First-principles data

We ran r²SCAN on FrLi₂H₃ in Cmcm and found that its cell volume per atom is 19.0 Å³ per atom.

We ran r²SCAN on HfPdAg in I4mm and found that its cell volume per atom is 17.6 Å³ per atom.

We ran r²SCAN on Sc2CrRe3 in R-3m and found that its cell volume per atom is 16.8 Å³ per atom.

We ran r²SCAN on CaY3Si8 in P-4m2 and found that its cell volume per atom is 19.7 Å³ per atom.

When RhPt₅ in Cmmm is calculated with r²SCAN, the cell volume per atom is 15.1 Å³ per atom.

We ran r²SCAN on ScZrAl₂ in P4/mmm and found that its cell volume per atom is 19.3 Å³ per atom.

We ran r²SCAN on Sr₂Au₅Ge₃ in Ibam and found that its cell volume per atom is 21.8 Å³ per atom.

We ran r²SCAN on Y₂Ni₃Zn in P6₃/mmc and found that its cell volume per atom is 15.9 Å³ per atom.